A silicon-site vacancy (VSi) in beta-silicon nitride (charge 0, spin 1, about Cs symmetry, nucleus: N with 3 Si at 1.77 Å, 3.14 Å from the atom with the most spin) was studied in hybrid DFT (HSE06), where its isotropic part of the nitrogen-14 hyperfine tensor equals 1.55 MHz, its axial part b of the ¹⁴N hyperfine interaction (A∥ = a_iso + 2b) equals 0.88 MHz, its ¹⁴N NQCC equals -2.53 MHz, its EFG asymmetry parameter η equals 0.29, its net unpaired spin inside the atomic Voronoi polyhedron equals 0.032 electrons and its net s-electron spin within the atom's projector augmented-wave sphere equals 0.002 electrons.